Calculated properties

Compound; Symmetry; Functional; Absorption cross section per particle volume (C_abs/V) for a small sphere immersed in water, 400 to 700 nm [μm²/μm³]; Absorption cross section per particle volume (C_abs/V) for a small sphere immersed in water, 700 to 1350 nm [μm²/μm³]
CGeHf2; P6_3/mmc, no. 194; r²SCAN; 13; 7.0
AuCa3In3Si2; P-62m, no. 189; r²SCAN; 13; 3.0
ordered TiTa0.5Nb0.5; P4/mmm, no. 123; r²SCAN; 16; 4.6
IrSc3Te2Zr3; P-62m, no. 189; r²SCAN; 17; 4.5